monoclinic VPtTe4 (P2/m) (pressure: 2 GPa) was studied in PBEsol, where its net magnetic moment μ equals 0.26 μB per atom.
cubic Eu6Zn23Sb (Fm-3m) was studied in PBE+U, where its net magnetic moment μ equals 0.00 μB per atom.
rhombohedral SrLaFe2O6 (R32) was studied in HSE06, where its net magnetic moment μ equals 0.90 μB per atom.
orthorhombic Ba2CoGa3 (Fmmm) was studied in PBE, where its net magnetic moment μ equals 0.14 μB per atom.